We ran r²SCAN on Cu2ScGaSe4 in #121 and found that its conduction-band effective mass is 0.78 m0.
We ran r2SCAN+rVV10 on PbLa2SnO6 in #146 and found that its conduction-band effective mass is 1.68 m0.
We ran PBEsol on Cd2HgZnSe2S2 in Pmm2 and found that its conduction-band effective mass is 0.05 m0.
When Cs2KRbTe2 in P-4m2 is calculated with HSE03+SOC, the conduction-band effective mass is 0.32 m0.
We ran r²SCAN on Be2SrAs2 in #164 and found that its conduction-band effective mass is 0.38 m0.
We ran MS1 on CaPbTe2 in #166 and found that its conduction-band effective mass is 0.22 m0.
We ran r²SCAN on Al3PAsSb in #21 and found that its conduction-band effective mass is 0.32 m0.
When SrGeCl6 in #225 is calculated with HSE06, the conduction-band effective mass is 0.47 m0.
When In4Te2SeS in #160 is calculated with r2SCAN+rVV10, the conduction-band effective mass is 0.11 m0.
We ran SG4 on Cd3In3P3SeS2 in #8 and found that its conduction-band effective mass is 0.07 m0.
When PdNiCl6 in R-3 is calculated with r²SCAN (remark: not the ground state), the conduction-band effective mass is 2.04 m0.
We ran optB88-vdW on K3Lu3Se2S4 in C2/m (remark: doubtful) and found that its conduction-band effective mass is 0.57 m0.
When lithium zinc bromide in #111 is calculated with PBEsol+U+D3(BJ)-ATM, the conduction-band effective mass is 0.33 m0.
When SnSi4C5 in #44 is calculated with GFN1-xTB (tight binding) (remark: doubtful), the conduction-band effective mass is 0.43 m0.
We ran mTASK on Rb2AuCl in #160 (remark: doubtful) and found that its conduction-band effective mass is 0.75 m0.
When Al4SeS3H4 in #1 is calculated with optB88-vdW (remark: doubtful: the cell isn't fully relaxed), the conduction-band effective mass is 0.78 m0.
When Ge4SnTe5 in Immm is calculated with HSE06 (remark: doubtful: the gap is so narrow that the bands may be inverted), the conduction-band effective mass is 0.05 m0.
When KCP in #9 is calculated with TM, the conduction-band effective mass is 0.78 m0.
When Al7N2P5 in #160 is calculated with HSE06, the conduction-band effective mass is 0.27 m0.
When CsAuZnTe2 in #67 is calculated with r²SCAN (remark: doubtful), the conduction-band effective mass is 0.31 m0.
When NaCd2GaO4 in #121 is calculated with r²SCAN, the conduction-band effective mass is 0.23 m0.
We ran TASK on Lu2Zr2S7 in #227 and found that its conduction-band effective mass is 0.42 m0.
We ran vdW-DF-cx on LaYO4 in #8 and found that its conduction-band effective mass is 1.22 m0.
When Al2P2Se5S in #8 is calculated with HSE06+D3(BJ) (remark: doubtful), the conduction-band effective mass is 0.36 m0.
When ScInAl2N4 in #115 is calculated with TASK, the conduction-band effective mass is 0.33 m0.
When KCaAt3 in #194 is calculated with r²SCAN, the conduction-band effective mass is 0.28 m0.
We ran MS-PBEl on Li4CaSb2 in #166 and found that its conduction-band effective mass is 0.37 m0.
When KMgSbCl6 in #149 is calculated with r²SCAN, the conduction-band effective mass is 1.40 m0.
When AuInS2 in R-3m is calculated with LAK, the conduction-band effective mass is 0.24 m0.
We ran PBEsol+U on Sr2CdO2ClBr in I4mm and found that its conduction-band effective mass is 0.30 m0.
We ran r2SCAN+D4 on RbKAuAs in #40 and found that its conduction-band effective mass is 0.36 m0.
When Bi3AsSe3Te3 in #160 is calculated with r2SCAN+rVV10, the conduction-band effective mass is 0.12 m0.